According to r²SCAN+rVV10, the reaction HCl(g) → Cl(surface) + 1/2 H2(g) on platinum (110) surface, bare before adsorption, with 13.8 × 10¹⁴ Cl atoms/cm² adsorbed (0.87 nm² cell) (remark: this method missed its lab check; a rebuilt layer, which a real surface needn't reach; its electronic state is in doubt; r2SCAN+rVV10's magnetism here may be an artefact) has a ΔEr averaged over coverage from 0 to this value of -0.46 eV.
According to PBEsol, hexagonal YAuGe (space group P6₃mc) (r2SCAN structure) has a ρ₀λ product along a (constant mean free path approximation) of 79.8 ×10⁻¹⁶ Ω m², a product of bulk resistivity and electron mean free path for current along c, with constant mean free path of 179 ×10⁻¹⁶ Ω m² and a ρλ product (constant mean free path, from the direction-averaged conductivity) of 97.9 ×10⁻¹⁶ Ω m².
At the a collision-limit estimate on ωB97M(2)//PBE0-D3(BJ) level, the gas-phase reaction Mg(SiMe3)Cl → MgCl + SiMe3 (remark: not checked against measurements) shows an upper-bound log10 k(p→∞) at 200 °C, with k in s⁻¹ of -7.1, an upper-bound log10 k(p→∞) at 300 °C, with k in s⁻¹ of -2.7 and an upper-bound log10 k(p→∞) at 400 °C, with k in s⁻¹ of 0.4.
According to r²SCAN-D4//ωB97X-D3(BJ), the gas-phase dissociation Ta(NH2)5 → Ta(NH2)4 + NH2 (remark: not checked against measurements) has a D_0 of 3.55 eV.
According to PBEsol + transition-state theory with r²SCAN vibrations, complex of one Pt atom on an Al site and one Al vacancy in trigonal Pt₂Al₃ (space group P-3m1) (remark: the same calculation in r2SCAN missed its lab check on diffusion in compounds; its lowest form is 2 × Al vacancy plus Pt interstitial) has a log10 of the defect diffusivity in the basal plane in cm²/s at 300 °C of -11.2.
At the r²SCAN+rVV10 level, the reaction SiH2Cl2(g) → SiH2Cl* + Cl* (dissociative adsorption; SiH2Cl goes to the N atom and Cl to the Ga atom) at two bonded surface atoms (bare Ga and bare N) on clean GaN(10-10) surface (1.32 nm² cell) shows a d(Si-N) of the new bond, product of 1.73 Å and a d(Cl-Ga) of the new bond, product of 2.18 Å.
According to transition-state theory on optB88-vdW//r²SCAN+rVV10, the reaction O-H* + Ru(tmm)(CO)3 → O-Ru(CO)3(tmm·H)* (Ru(tmm)(CO)3 = tricarbonyl(trimethylenemethane)ruthenium) at a full inhibitor layer of bis(dimethylamino)dimethylsilane (bound by SiMe2(NMe2)2 + H* → SiC4H12N* + C2H7N; 2.0 per nm²) on amorphous TiO2 with 4.1 OH per nm² (1.46 nm² cell, gas at 10 Pa) (remark: not checked against measurements; an unconfirmed saddle; one patch of a glass that a learned potential made; with estimated vibrations) has an Arrhenius activation energy for reaction from the adsorbed state (250 °C) of 1.36 eV, a lg(k/s⁻¹) for the reaction starting from the adsorbed state, 250 °C of -0.7, a log10 of the backward rate constant (s⁻¹) at 250 °C of 2.7 and a base-10 logarithm of the per-site forward rate in s⁻¹ at 250 °C, assuming no reverse reaction of -7.6.
According to r²SCAN on r²SCAN+rVV10 geometries, 2H-MoSe₂ (P63/mmc) doped on the Se site to As/(As + Se) = 6.25% (2.0×10²¹ cm⁻³) (bulk layered crystal, periodic array of neutral dopants, at the undoped r2SCAN+rVV10 lattice, no spin-orbit coupling) (remark: not checked against measurements) has a number of delocalised holes introduced per dopant of 1.
According to rev-vdW-DF2, the reaction SiBr3* → SiBr2* + Br* on Mo(110) (remark: the saddle is mainly another motion than the bond's breaking; further bonds break past the saddle) has a bromine-silicon distance in the activated complex (bond being broken) of 2.71 Å, a magnitude of the imaginary vibrational wavenumber at the saddle point, slab kept rigid of 64 cm^-1, a net adsorbate charge at the transition state from Bader analysis of -0.83 e and a ZPE(TS) − ZPE(reactant state) of -0.01 eV.
According to optB88-vdW//r²SCAN+rVV10, the reaction O-[C5H13O2Si]* + MoO2Cl2 → O-MoOCl2(O[C5H13O2Si])* at a full inhibitor layer of trimethoxy(propyl)silane (bound by Si(nPr)(OMe)3 + H* → SiC5H13O2* + CH4O; 1.6 per nm²) on non-crystalline Ta₂O₅ with 4.7 surface OH groups per square nanometer (1.27 nm² cell) (remark: not checked against measurements; one patch of a glass that a learned potential made; the slab has a lower form) has an apparent barrier (transition state vs. separated reactants) of 0.38 eV, an ETS − EIS, with the adsorbed state as initial state (IS) of 1.36 eV and a ΔE, separated reactants → adsorbed products of -0.80 eV.
At the RPBE//rev-vdW-DF2 level, the reaction Al(CH3)* + H* → Al* + CH4* on Ru(10-15) shows a transition-state energy relative to the separately adsorbed reactants of 1.41 eV.
At the optB88-vdW//r²SCAN+rVV10 level, the reaction N-H* + CoCp2 → N-Co(C5H5)* + CpH (CoCp2 = bis(cyclopentadienyl)cobalt) on amorphous Si3N4 with 4.3 NH2 and 4.3 NH per nm² (1.16 nm² cell) (remark: not checked against measurements; its edge-sharing tetrahedra may be unusually reactive; one patch of a glass that a learned potential made; the slab has a lower form) shows a ΔE, separated reactants → adsorbed products of -0.42 eV and a ΔE, separated reactants → separated products, annealed surface of 1.32 eV.
At the rev-vdW-DF2//r²SCAN+rVV10 level, the reaction O-H* + Hf(NEtMe)4 → O-Hf(NEtMe)3* + HNEtMe (first ligand exchange) on hydroxylated α-Al₂O₃(0001) with 15.3 bridging OH/nm² (1.37 nm² cell) (remark: not checked against measurements) shows a pre-reaction adsorption energy, negative when bound of -1.06 eV, an energy of reaction from isolated reactants to isolated products, at the best site identified of -1.91 eV and a reaction energy to the adsorbed product state, referenced to the separated reactants, before desorption of -0.64 eV.
According to PBEsol, La on Hf's site in a stack of monoclinic HfO2(010) between W(110) electrodes (2.6 Å from the electrode's outer plane at interface 1, at a site bonded to 5 O, 9.4×10¹³ per cm²) (remark: one site in one model; only its sign was checked against measurements) has an electron barrier shift (positive for an increase in effective work function) of 0.07 eV.
At the rev-vdW-DF2 level, HCN/Co(0001) shows a ΔZPE of adsorption of 0.05 eV, a net Bader charge of the adsorbate of -0.86 e, a work function change upon adsorption at one adsorbate per 0.85 nm² of -0.32 eV and a highest harmonic wavenumber of the adsorbate of 2980 cm^-1.
At the B2GP-PLYP-D3(BJ)//ωB97X-D3(BJ) level, the gas-phase dissociative electron attachment e⁻ + OsOCl → OsO + Cl⁻ (remark: not checked against measurements; a ground state's spin is unsure; lacks the spin-orbit correction) shows a 0 K thermochemical threshold energy of 0.98 eV.